Simulation summary

calcite-type ScBO₃ (No. 167), +3.6% shear strain between [0001] and [1-100] by DFT-PBEsol (remark: doubtful) => orientationally averaged effective hole mass (harmonic average) 1.363 mₑ
Pd2HgAg (C2/m) by DFT-PBE (remark: without LO-TO splitting) => ω_max(Γ) 182 cm-1
WVO₄ (No. 14) by DFT-PBE => magnetization M 0.39 μB/atom
V₃Ti₃Al₂C₄ (No. 156) by DFT-PBE => density of states within about 0.4 eV of the Fermi energy 0.445 states/eV per atom
MoSTe (No. 8), +1.5% uniaxial strain along [001] by DFT (r2SCAN) => calculated smallest direct gap 1.063 eV
Zn₂SSe (No. 186), +1% biaxial strain in the (0001) plane by DFT-PBE => wavenumber of the lowest-lying optical phonon at the Brillouin zone centre (negative if imaginary) 48.09 cm-1
GeScSbTe₄, 2D sheet by DFT (r2SCAN) (remark: doubtful) => conduction band minimum below the vacuum level 3.33 eV
Cd₃SSe₂ (No. 164) by DFT-PBE (remark: doubtful: it includes the strain energy of another functional's geometry) => E_form -0.46 eV per atom